Simulation summary

Calculations on Ag_Pb in Pb2ZrTiO6 (R3m, no. 160) (substitutional site 3a, coordination number 9 with O ligands, mean bond length at the site 2.77 Å) with HSE yield a nearest-neighbour distance dNN of Ag (neighbour: O), charge +1 of 1.98 angstrom, a silver displacement from the lattice site in the +1 charge state of 1.41 angstrom, a nearest-neighbour distance dNN of Ag (neighbour: O), charge -1 of 2.56 angstrom, a silver displacement from the lattice site in the -1 charge state of 0.19 angstrom, a nearest-neighbour distance dNN of Ag (neighbour: O), charge -2 of 2.59 angstrom and a silver displacement from the lattice site in the -2 charge state of 0.13 angstrom.
Calculations on Ag_Mg in MgAl2O4 spinel with DD-RSH-CAM (remark: this charge state isn't settled) yield a nearest-neighbour distance dNN of Ag (neighbour: O), charge +3 of 1.96 angstrom and a silver displacement from the lattice site in the +3 charge state of 0.15 angstrom.
Calculations on Ag_Zr in orthorhombic PbZrO3 with HSE yield a nearest-neighbour distance dNN of Ag (neighbour: O), charge +1 of 2.00 angstrom, a silver displacement from the lattice site in the +1 charge state of 0.10 angstrom, a nearest-neighbour distance dNN of Ag (neighbour: O), charge 0 of 2.01 angstrom, a silver displacement from the lattice site in the 0 charge state of 0.07 angstrom, a nearest-neighbour distance dNN of Ag (neighbour: O), charge -1 of 2.01 angstrom and a silver displacement from the lattice site in the -1 charge state of 0.07 angstrom.
Calculations on interstitial Ag in ferroelectric LiTaO3 (R3c) with HSE (remark: the guest may have taken a host atom's site) yield a nearest-neighbour distance dNN of Ag (neighbour: O), charge +4 of 1.99 angstrom, a nearest-neighbour distance dNN of Ag (neighbour: O), charge +3 of 2.13 angstrom, a nearest-neighbour distance dNN of Ag (neighbour: O), charge +2 of 2.12 angstrom, a nearest-neighbour distance dNN of Ag (neighbour: O), charge +1 of 2.18 angstrom and a nearest-neighbour distance dNN of Ag (neighbour: O), charge 0 of 2.19 angstrom.
Calculations on Ag_Nb in rhombohedral LiNbO3 (R3c, no. 161) with r²SCAN yield a nearest-neighbour distance dNN of Ag (neighbour: O), charge +6 of 1.96 angstrom, a silver displacement from the lattice site in the +6 charge state of 0.31 angstrom, a nearest-neighbour distance dNN of Ag (neighbour: O), charge +4 of 1.97 angstrom, a silver displacement from the lattice site in the +4 charge state of 0.31 angstrom, a nearest-neighbour distance dNN of Ag (neighbour: O), charge +3 of 1.95 angstrom and a silver displacement from the lattice site in the +3 charge state of 0.27 angstrom.